r2SCAN meta-GGA predicts that 3C-SiC (F-43m) (remark: doubtful: it includes the strain energy of another functional's geometry) has a formation energy of -0.36 eV/atom. Measurements on SiC (F-43m) find a formation enthalpy of -65.3 kJ/mol (β, cubic, 298 K).
DFT (PBE) gives orthorhombic Er-V-Pd-Ga compound ErVPdGa3 (Cmcm) a formation energy of -0.41 eV/atom.
r2SCAN+rVV10 predicts that trigonal ordered PtSe1.5Te0.5 (P3m1) (remark: doubtful: it includes the strain energy of another functional's geometry) has a formation energy of -0.41 eV/atom.
r2SCAN+rVV10 gives orthorhombic Pd3Pt3Si2 (palladium platinum silicide) (Pmmm) (remark: doubtful: it includes the strain energy of another functional's geometry) a formation energy of -0.39 eV/atom.